Relaxed structures from a DFT study of Mo on Au's site at the 1/2⟨110⟩ 60° dislocation in Au (Fm-3m)

They can include metastable forms and reference structures, such as a clean host or a free molecule. Learned potentials proposed many of the starting structures, and made any amorphous part.

The defect in the dipole's cell (Au629Mo), relaxed in PBEsol with the first 426 atoms held:
630
Lattice="43.9403 0 -0.7218 1.2405 28.2963 0.7132 0 0 8.6613" pbc="T T T"
Au 25.762 1.048 -0.359
Au 20.598 1.246 -0.286
Au 27.482 3.318 -0.309
Au 32.586 3.256 -0.284
Au 22.343 3.484 -0.265
Au 37.706 3.279 -0.156
Au 29.203 5.614 -0.243
Au 34.266 5.583 -0.192
Au 24.117 5.735 -0.234
Au 30.933 7.942 -0.177
Au 25.957 8.037 -0.189
Au 40.888 8.031 -0.162
Au 39.33 5.637 -0.109
Au 35.922 7.942 -0.146
Au 27.719 10.375 -0.126
Au 42.842 3.41 -0.025
Au 24.541 12.894 -0.036
Au 26.217 15.231 0.034
Au 21.354 15.452 0.074
Au 23.052 17.79 0.144
Au 24.841 20.127 0.2
Au 19.93 20.302 0.224
Au 3.418 10.666 0.269
Au 21.758 22.606 0.272
Au 23.527 24.86 0.304
Au 25.272 27.098 0.326
Au 1.867 8.208 0.388
Au 20.11 27.293 0.397
Au 0.494 5.775 0.713
Au 2.457 1.239 0.805
Au 4.097 3.591 0.917
Au 28.332 0.979 1.065
Au 23.183 1.144 1.118
Au 7.662 1.351 1.085
Au 30.035 3.273 1.136
Au 18.012 1.334 1.193
Au 12.848 1.4 1.218
Au 35.143 3.259 1.212
Au 24.919 3.391 1.15
Au 19.751 3.582 1.217
Au 31.735 5.588 1.218
Au 26.666 5.664 1.198
Au 21.545 5.822 1.233
Au 5.761 5.899 1.224
Au 43.357 8.107 1.224
Au 9.334 3.659 1.262
Au 14.542 3.7 1.284
Au 36.798 5.597 1.295
Au 16.305 5.97 1.303
Au 33.429 7.931 1.283
Au 28.44 7.978 1.257
Au 38.409 7.977 1.301
Au 23.492 8.119 1.263
Au 18.646 8.322 1.307
Au 30.175 10.324 1.317
Au 25.274 10.454 1.323
Au 43.805 1.14 1.448
Au 40.27 3.332 1.357
Au 41.872 5.698 1.374
Au 11.007 5.981 1.366
Au 9.122 8.33 1.445
Au 13.89 8.419 1.369
Au 20.42 10.669 1.357
Au 15.572 10.831 1.417
Au 26.977 12.796 1.392
Au 22.11 13.006 1.426
Au 10.721 10.801 1.496
Au 12.356 13.234 1.533
Au 17.24 13.196 1.471
Au 23.786 15.341 1.499
Au 18.917 15.545 1.533
Au 2.067 27.171 1.468
Au 5.866 10.718 1.619
Au 7.485 13.149 1.627
Au 9.132 15.587 1.625
Au 14.023 15.634 1.564
Au 20.619 17.889 1.6
Au 10.79 18.008 1.618
Au 15.715 18.008 1.606
Au 7.477 20.34 1.625
Au 12.456 20.394 1.639
Au 9.081 22.722 1.625
Au 5.604 24.982 1.56
Au 7.237 27.334 1.633
Au 4.296 8.295 1.67
Au 4.246 15.476 1.737
Au 5.88 17.917 1.686
Au 22.399 20.224 1.661
Au 17.445 20.357 1.665
Au 24.326 22.521 1.693
Au 14.144 22.739 1.703
Au 19.211 22.674 1.725
Au 26.117 24.762 1.71
Au 10.732 25.063 1.705
Au 0.971 10.565 1.813
Au 2.598 13.026 1.765
Au 20.953 24.951 1.775
Au 15.841 25.058 1.786
Au 22.688 27.201 1.808
Au 12.407 27.382 1.825
Au 17.54 27.356 1.858
Au 1.488 3.501 2.22
Au 3.093 5.848 2.314
Au 5.052 1.319 2.366
Au 25.762 1.048 2.528
Au 20.598 1.246 2.601
Au 10.262 1.38 2.627
Au 27.482 3.318 2.578
Au 32.586 3.256 2.603
Au 22.343 3.484 2.622
Au 6.723 3.623 2.591
Au 29.203 5.614 2.644
Au 15.429 1.388 2.66
Au 37.706 3.279 2.731
Au 11.938 3.695 2.737
Au 17.148 3.66 2.698
Au 34.266 5.583 2.695
Au 24.117 5.735 2.653
Au 18.942 5.908 2.709
Au 30.933 7.942 2.711
Au 35.922 7.942 2.741
Au 25.957 8.037 2.698
Au 40.888 8.031 2.725
Au 21.054 8.219 2.725
Au 39.33 5.637 2.779
Au 8.383 5.939 2.796
Au 13.651 5.997 2.784
Au 11.514 8.386 2.846
Au 16.263 8.397 2.781
Au 27.719 10.375 2.761
Au 22.843 10.556 2.78
Au 17.998 10.77 2.828
Au 42.842 3.41 2.863
Au 13.146 10.839 2.897
Au 24.541 12.894 2.851
Au 19.678 13.114 2.891
Au 14.798 13.238 2.943
Au 26.217 15.231 2.922
Au 6.713 8.3 2.967
Au 8.297 10.752 2.992
Au 9.92 13.196 3.019
Au 21.354 15.452 2.961
Au 11.576 15.624 3.033
Au 16.472 15.608 2.99
Au 23.052 17.79 3.031
Au 18.173 17.963 3.049
Au 6.548 22.679 3.028
Au 4.653 27.264 2.984
Au 5.044 13.1 3.134
Au 6.69 15.538 3.118
Au 8.333 17.971 3.086
Au 13.252 18.023 3.052
Au 24.841 20.127 3.087
Au 4.998 20.283 3.091
Au 19.93 20.302 3.111
Au 9.963 20.378 3.069
Au 14.952 20.387 3.098
Au 11.613 22.74 3.112
Au 8.168 25.039 3.072
Au 3.418 10.666 3.156
Au 21.758 22.606 3.159
Au 16.676 22.719 3.165
Au 23.527 24.86 3.191
Au 18.393 25.019 3.232
Au 13.289 25.069 3.204
Au 25.272 27.098 3.213
Au 9.827 27.364 3.191
Au 1.867 8.208 3.275
Au 20.11 27.293 3.284
Au 14.975 27.384 3.3
Au 0.494 5.775 3.6
Au 2.457 1.239 3.692
Au 4.097 3.591 3.804
Au 28.332 0.979 3.952
Au 23.183 1.144 4.005
Au 7.662 1.351 3.972
Au 30.035 3.273 4.023
Au 24.919 3.391 4.037
Au 18.012 1.334 4.08
Au 12.848 1.4 4.105
Au 35.143 3.259 4.099
Au 19.751 3.582 4.104
Au 9.334 3.659 4.149
Au 31.735 5.588 4.105
Au 26.666 5.664 4.085
Au 21.545 5.822 4.12
Au 5.761 5.899 4.111
Au 28.44 7.978 4.144
Au 43.357 8.107 4.111
Au 40.27 3.332 4.244
Au 14.542 3.7 4.171
Au 36.798 5.597 4.182
Au 16.305 5.97 4.191
Au 33.429 7.931 4.17
Au 38.409 7.977 4.188
Au 23.492 8.119 4.15
Au 18.646 8.322 4.194
Au 30.175 10.324 4.204
Au 25.274 10.454 4.21
Au 20.42 10.669 4.245
Au 43.805 1.14 4.335
Au 41.872 5.698 4.261
Au 11.007 5.981 4.253
Au 9.122 8.33 4.332
Au 13.89 8.419 4.257
Au 15.572 10.831 4.304
Au 26.977 12.796 4.279
Au 22.11 13.006 4.313
Au 10.721 10.801 4.383
Au 12.356 13.234 4.42
Au 17.24 13.196 4.358
Au 23.786 15.341 4.386
Au 18.917 15.545 4.42
Au 5.604 24.982 4.447
Au 2.067 27.171 4.355
Au 5.866 10.718 4.506
Au 7.485 13.149 4.514
Au 9.132 15.587 4.512
Au 14.023 15.634 4.451
Au 20.619 17.889 4.487
Au 10.79 18.008 4.505
Au 15.715 18.008 4.493
Au 22.399 20.224 4.548
Au 7.477 20.34 4.512
Au 12.456 20.394 4.526
Au 9.081 22.722 4.512
Au 7.237 27.334 4.52
Au 4.296 8.295 4.557
Au 4.246 15.476 4.624
Au 5.88 17.917 4.573
Au 17.445 20.357 4.552
Au 24.326 22.521 4.58
Au 14.144 22.739 4.59
Au 19.211 22.674 4.612
Au 26.117 24.762 4.597
Au 10.732 25.063 4.592
Au 0.971 10.565 4.7
Au 2.598 13.026 4.652
Au 20.953 24.951 4.662
Au 15.841 25.058 4.673
Au 22.688 27.201 4.695
Au 12.407 27.382 4.712
Au 17.54 27.356 4.746
Au 1.488 3.501 5.107
Au 3.093 5.848 5.201
Au 5.052 1.319 5.253
Au 25.762 1.048 5.415
Au 20.598 1.246 5.488
Au 10.262 1.38 5.514
Au 15.429 1.388 5.547
Au 27.482 3.318 5.465
Au 32.586 3.256 5.49
Au 22.343 3.484 5.51
Au 6.723 3.623 5.478
Au 29.203 5.614 5.531
Au 24.117 5.735 5.54
Au 37.706 3.279 5.618
Au 11.938 3.695 5.624
Au 17.148 3.66 5.586
Au 34.266 5.583 5.582
Au 18.942 5.908 5.596
Au 30.933 7.942 5.598
Au 35.922 7.942 5.628
Au 25.957 8.037 5.586
Au 40.888 8.031 5.612
Au 21.054 8.219 5.612
Au 27.719 10.375 5.648
Au 39.33 5.637 5.666
Au 8.383 5.94 5.683
Au 13.651 5.997 5.671
Au 11.514 8.386 5.733
Au 16.263 8.397 5.668
Au 22.843 10.556 5.667
Au 17.998 10.77 5.715
Au 24.541 12.894 5.738
Au 42.842 3.41 5.75
Au 13.145 10.839 5.784
Au 19.678 13.114 5.778
Au 14.798 13.238 5.83
Au 26.217 15.231 5.809
Au 21.354 15.452 5.848
Au 6.713 8.3 5.855
Au 8.297 10.752 5.879
Au 9.92 13.196 5.906
Au 11.576 15.624 5.92
Au 16.472 15.608 5.877
Au 23.052 17.79 5.918
Au 13.252 18.023 5.939
Au 18.173 17.963 5.936
Au 6.548 22.679 5.916
Au 4.653 27.264 5.871
Au 3.418 10.666 6.043
Au 5.044 13.1 6.021
Au 6.69 15.538 6.005
Au 8.333 17.971 5.973
Au 24.841 20.127 5.974
Au 4.998 20.283 5.978
Au 19.93 20.302 5.998
Au 9.963 20.378 5.956
Au 14.952 20.387 5.985
Au 21.758 22.606 6.046
Au 11.613 22.74 5.999
Au 8.168 25.039 5.959
Au 16.676 22.719 6.052
Au 23.527 24.86 6.078
Au 18.393 25.019 6.119
Au 13.289 25.069 6.091
Au 25.272 27.098 6.1
Au 9.827 27.364 6.078
Au 1.867 8.208 6.162
Au 20.11 27.293 6.171
Au 14.975 27.384 6.187
Au 0.494 5.775 6.487
Au 2.457 1.239 6.579
Au 4.097 3.591 6.692
Au 28.332 0.979 6.839
Au 23.183 1.144 6.893
Au 7.662 1.351 6.859
Au 30.035 3.273 6.91
Au 24.919 3.391 6.925
Au 18.012 1.334 6.968
Au 12.848 1.4 6.992
Au 35.143 3.259 6.987
Au 19.751 3.582 6.991
Au 9.334 3.659 7.037
Au 31.735 5.588 6.992
Au 26.666 5.664 6.973
Au 21.545 5.822 7.007
Au 5.761 5.899 6.998
Au 28.44 7.978 7.031
Au 23.492 8.119 7.038
Au 43.357 8.107 6.999
Au 40.27 3.332 7.131
Au 14.542 3.7 7.058
Au 36.798 5.597 7.069
Au 41.872 5.698 7.149
Au 11.007 5.981 7.14
Au 16.305 5.97 7.078
Au 33.429 7.931 7.057
Au 38.409 7.977 7.075
Au 18.646 8.322 7.081
Au 13.89 8.419 7.144
Au 30.175 10.324 7.091
Au 25.274 10.454 7.098
Au 20.42 10.669 7.131
Au 43.805 1.14 7.223
Au 9.122 8.33 7.219
Au 15.572 10.831 7.191
Au 26.977 12.796 7.167
Au 22.11 13.006 7.2
Au 17.24 13.196 7.245
Au 2.067 27.171 7.242
Au 10.721 10.801 7.27
Au 12.356 13.234 7.307
Au 23.786 15.341 7.274
Au 18.917 15.545 7.307
Au 14.023 15.634 7.338
Au 5.604 24.982 7.334
Au 4.296 8.295 7.444
Au 5.866 10.718 7.393
Au 7.485 13.149 7.402
Au 9.132 15.587 7.399
Au 20.619 17.889 7.374
Au 10.79 18.008 7.392
Au 15.715 18.008 7.38
Au 22.399 20.224 7.435
Au 7.477 20.34 7.399
Au 12.456 20.394 7.413
Au 17.445 20.357 7.439
Au 9.081 22.722 7.399
Au 7.237 27.334 7.407
Au 2.598 13.026 7.539
Au 4.246 15.476 7.511
Au 5.88 17.917 7.461
Au 24.326 22.521 7.468
Au 14.144 22.739 7.477
Au 19.211 22.674 7.499
Au 26.117 24.762 7.485
Au 20.953 24.951 7.549
Au 10.732 25.063 7.479
Au 0.971 10.565 7.586
Au 15.841 25.058 7.56
Au 22.688 27.201 7.582
Au 12.407 27.382 7.599
Au 17.54 27.356 7.633
Au 1.488 3.502 7.994
Au 5.052 1.319 8.14
Au 3.093 5.848 8.088
Au 10.262 1.38 8.401
Au 15.429 1.388 8.434
Au 6.723 3.623 8.365
Au 11.938 3.695 8.511
Au 17.148 3.66 8.472
Au 18.942 5.908 8.483
Au 21.054 8.219 8.499
Au 8.383 5.939 8.569
Au 13.651 5.997 8.558
Au 11.514 8.386 8.62
Au 16.263 8.397 8.555
Au 22.843 10.556 8.554
Au 17.998 10.77 8.602
Au 6.713 8.3 8.741
Au 13.146 10.839 8.671
Au 19.678 13.114 8.665
Au 14.798 13.238 8.717
Au 8.297 10.752 8.766
Au 9.92 13.196 8.793
Au 11.576 15.624 8.807
Au 16.472 15.608 8.764
Au 13.252 18.023 8.826
Au 18.173 17.963 8.823
Au 9.963 20.378 8.843
Au 6.548 22.679 8.802
Au 8.168 25.039 8.846
Au 4.653 27.264 8.757
Au 5.044 13.1 8.908
Au 6.69 15.538 8.892
Au 8.333 17.971 8.86
Au 4.998 20.283 8.865
Au 14.952 20.387 8.872
Au 11.613 22.74 8.886
Au 16.676 22.719 8.939
Au 18.393 25.019 9.006
Au 13.289 25.069 8.977
Au 9.827 27.364 8.965
Au 14.975 27.384 9.074
Au 30.9 0.943 -0.38
Au 36.047 0.953 -0.268
Au 42.463 10.467 -0.263
Au 44.092 12.924 -0.321
Au 37.557 10.35 -0.156
Au 39.2 12.783 -0.184
Au 40.847 15.212 -0.198
Au 42.476 17.646 -0.22
Au 41.218 1.05 -0.062
Au 32.638 10.304 -0.128
Au 29.422 12.728 -0.066
Au 34.318 12.701 -0.107
Au 35.974 15.135 -0.092
Au 37.589 17.605 -0.075
Au 39.16 20.021 -0.059
Au 31.097 15.096 -0.018
Au 32.748 17.488 0.026
Au 34.406 19.932 0.046
Au 27.896 17.573 0.095
Au 29.645 19.941 0.142
Au 32.216 22.331 0.127
Au 37.479 22.335 0.07
Au 26.925 22.435 0.215
Au 33.936 24.619 0.162
Au 28.72 24.679 0.223
Au 30.445 26.945 0.257
Au 35.612 26.932 0.295
Au 39.141 24.679 0.35
Au 42.787 22.465 0.631
Au 40.817 26.996 0.566
Au 44.387 24.812 0.709
Au 33.468 0.94 1.094
Au 40.011 10.399 1.245
Au 41.645 12.837 1.197
Au 43.294 15.284 1.17
Au 38.634 0.98 1.289
Au 35.101 10.314 1.308
Au 36.761 12.737 1.305
Au 38.404 15.182 1.303
Au 40.019 17.604 1.31
Au 41.585 20.019 1.266
Au 31.87 12.695 1.36
Au 33.537 15.087 1.392
Au 35.164 17.507 1.441
Au 36.776 19.981 1.435
Au 28.653 15.142 1.454
Au 30.32 17.503 1.506
Au 32.021 19.907 1.548
Au 25.477 17.678 1.569
Au 27.25 20.022 1.612
Au 34.829 22.34 1.552
Au 29.545 22.366 1.62
Au 4.004 22.615 1.551
Au 31.324 24.631 1.629
Au 2.528 20.206 1.706
Au 40.119 22.414 1.731
Au 36.536 24.644 1.65
Au 33.024 26.926 1.696
Au 27.859 27.006 1.73
Au 0.981 17.747 1.844
Au 38.207 26.959 1.844
Au 41.774 24.723 2.021
Au 43.412 27.074 2.121
Au 30.899 0.946 2.508
Au 44.025 20.103 2.547
Au 36.046 0.95 2.62
Au 42.462 10.468 2.624
Au 44.093 12.922 2.566
Au 37.558 10.349 2.73
Au 39.201 12.78 2.704
Au 40.841 15.218 2.686
Au 42.467 17.648 2.662
Au 41.216 1.048 2.824
Au 32.638 10.304 2.759
Au 29.421 12.727 2.821
Au 34.317 12.698 2.782
Au 35.977 15.121 2.798
Au 37.59 17.578 2.829
Au 31.095 15.091 2.869
Au 32.74 17.483 2.915
Au 34.401 19.921 2.95
Au 39.157 20.018 2.854
Au 1.439 22.538 2.939
Au 3.031 24.902 2.945
Au 27.899 17.574 2.983
Au 29.631 19.94 3.024
Au 32.186 22.331 3.017
Au 37.478 22.367 2.987
Au 26.917 22.433 3.104
Au 33.93 24.632 3.057
Au 28.718 24.68 3.111
Au 30.445 26.945 3.147
Au 3.429 17.846 3.196
Au 39.141 24.681 3.234
Au 35.609 26.938 3.179
Au 1.8 15.388 3.255
Au 42.784 22.462 3.518
Au 40.813 26.991 3.453
Au 44.384 24.811 3.596
Au 33.467 0.939 3.985
Au 40.011 10.396 4.134
Au 41.645 12.841 4.083
Au 43.293 15.286 4.053
Au 41.579 20.017 4.145
Au 38.632 0.979 4.177
Au 35.1 10.314 4.195
Au 31.871 12.694 4.249
Au 36.761 12.734 4.192
Au 38.402 15.186 4.199
Au 40.017 17.601 4.204
Au 28.655 15.142 4.341
Au 33.537 15.089 4.281
Au 35.167 17.507 4.309
Au 30.321 17.505 4.396
Au 32.015 19.907 4.427
Au 36.762 19.997 4.396
Au 34.822 22.347 4.408
Au 4.006 22.615 4.435
Au 25.477 17.678 4.454
Au 27.251 20.022 4.507
Au 29.552 22.366 4.504
Au 31.328 24.629 4.52
Au 36.539 24.643 4.539
Au 2.532 20.204 4.599
Au 40.116 22.413 4.619
Au 33.027 26.92 4.585
Au 27.859 27.006 4.617
Au 0.977 17.748 4.727
Au 38.205 26.955 4.733
Au 41.775 24.72 4.908
Au 43.411 27.073 5.007
Au 30.9 0.941 5.392
Au 44.01 20.104 5.429
Au 36.046 0.951 5.506
Au 42.462 10.469 5.51
Au 44.092 12.925 5.453
Au 42.474 17.646 5.546
Au 32.638 10.304 5.647
Au 37.557 10.348 5.617
Au 39.2 12.784 5.587
Au 40.846 15.213 5.572
Au 41.22 1.051 5.712
Au 29.422 12.728 5.709
Au 34.317 12.7 5.67
Au 35.974 15.129 5.687
Au 37.583 17.607 5.738
Au 31.099 15.096 5.758
Au 32.751 17.492 5.802
Au 39.153 20.02 5.76
Au 1.45 22.537 5.826
Au 3.034 24.902 5.831
Au 27.896 17.573 5.872
Au 29.645 19.941 5.909
Au 34.394 19.947 5.853
Au 32.219 22.331 5.911
Au 37.481 22.337 5.897
Au 26.928 22.436 5.991
Au 33.938 24.613 5.959
Au 28.722 24.679 5.999
Au 30.445 26.944 6.033
Au 1.798 15.389 6.141
Au 3.426 17.846 6.083
Au 39.149 24.68 6.117
Au 35.609 26.932 6.064
Au 40.821 26.997 6.339
Au 42.802 22.469 6.401
Au 44.393 24.815 6.481
Au 33.47 0.938 6.87
Au 43.293 15.286 6.942
Au 40.01 10.401 7.02
Au 41.646 12.836 6.971
Au 41.586 20.018 7.033
Au 38.634 0.981 7.065
Au 35.101 10.315 7.082
Au 31.87 12.696 7.136
Au 36.761 12.735 7.079
Au 38.405 15.177 7.079
Au 40.043 17.585 7.083
Au 28.655 15.142 7.228
Au 33.544 15.102 7.167
Au 35.183 17.558 7.205
Mo 36.768 19.965 7.241
Au 30.32 17.504 7.281
Au 25.474 17.679 7.342
Au 32.012 19.908 7.321
Au 34.952 22.309 7.313
Au 4.008 22.614 7.325
Au 27.258 20.023 7.39
Au 29.561 22.365 7.393
Au 31.331 24.629 7.405
Au 36.552 24.662 7.426
Au 2.523 20.205 7.482
Au 40.171 22.432 7.519
Au 33.029 26.925 7.471
Au 27.858 27.006 7.504
Au 0.978 17.748 7.617
Au 38.216 26.962 7.62
Au 41.784 24.734 7.796
Au 43.416 27.075 7.895
Au 44.012 20.105 8.321
Au 1.444 22.538 8.714
Au 3.034 24.902 8.719
Au 1.799 15.389 9.029
Au 3.427 17.846 8.97
